Calculated properties

According to GLLB-SC, HfC (space group P6_3mc, #186) has a calculated smallest direct gap of 1.888 eV. At the Stillinger-Weber (force field) level, Cd2SSe (space group R3m) (+1.5% biaxial strain in the (0001) plane, other dimensions held) (remark: without LO-TO splitting) shows a top optical phonon of 354 cm⁻¹. According to DFT-LDA, Zr2Br3Cl5 (space group P1, #1) ((001)-plane biaxial strain: +2%) has an energy relative to the unstrained cell of 2.069 meV/atom and a mean in-plane stress, positive in tension of 0.581 GPa. According to vdW-DF2, MgCdZn4O6 (space group Cm) (+1.8% shear strain between [001] and [010]) has a calculated smallest direct gap of 1.092 eV.